Simulation summary

Compound & System & Theory & Remark & Result \\
\hline
amorphous Y2Si2O7 & one H2 molecule, at one cell's lowest site, centred 2.52 Å from the nearest atom of the undisturbed glass, closest contact H to O 2.38 Å & PBE0-D3(BJ) on r2SCAN+rVV10 geometries & not checked against measurements; a learned potential made the glass & solution energy (from the free gas, negative if bound) -0.14 eV \\
Co(tmeda)Cl$_{2}$* + SiCl$_{3}$* → Co(tmeda)Cl* + SiCl$_{4}$* over Co/Si-terminated CoSi$_{2}$(110) & tmeda: tetramethylethylenediamine & harmonic transition-state theory on optB88-vdW//rev-vdW-DF2 & the same calculation in rev-vdW-DF2 missed its lab check on barriers; a lower minimum lies just before the saddle; only an estimate, as no saddle converged; further bonds break past the saddle & log10 of the forward rate constant in s⁻¹ (200 °C, per site at unit coverages) 10.0; log10 of the forward rate constant in s⁻¹ (300 °C, per site at unit coverages) 10.6; log10 of the forward rate constant in s⁻¹ (400 °C, per site at unit coverages) 11.1 \\
short-circuited Ag(111)/Hf$_{0.5}$Zr$_{0.5}$O$_{2}$(001)/Ag(111) capacitor with a polar Pca2_1 film & 8 cation planes thick, ordered alloy, fcc Ag strained to fit the film, abrupt single-domain model, polarization counted from cubic fluorite, polarized from bottom to top, with one O moved from the film's outermost layer into the electrode at the top interface, one per 79 Å², neutral cell & PBEsol with a finer k-mesh on r2SCAN+rVV10 geometries & the same calculation in r2SCAN+rVV10 missed its lab check; includes a change in the film far from the defect & energy to move that O into the electrode 4.21 eV \\
amorphous mixed oxide of indium, gallium and zinc in the atomic proportions 3:1:1 & O atom (of a hydroxyl; neighbours Zn at 2.01 Å (which has 4 O), Zn at 2.13 Å (4 O), In at 2.28 Å (5 O); H at 1.031 Å; 1.03 Å from the defect) at interstitial H (charge -1; as a hydroxyl; nearest metals Zn at 2.3 Å, In at 2.5 Å, Zn at 2.5 Å, In at 2.7 Å and In at 3.0 Å) & HSE06 ΔSCF on r2SCAN geometries & a learned potential made the glass; metals trap two of the electrons, and in HSE06 such forms are almost never as stable as charge +1; without the cell's charged background, about 0.2 eV higher per unit of positive charge & core-level O 1s binding-energy shift (relative to its element's mean in the defect-free film) 0.57 eV \\